Calculated properties

At the rev-vdW-DF2 level, Al(dmap)Cl adsorbed on Al-terminated θ-CuAl2(001) (dmap: 1-dimethylamino-2-propoxide) shows a longest C-N bond length within the adsorbate of 1.49 Å and a Al-Cl bond length within the adsorbate of 2.19 Å.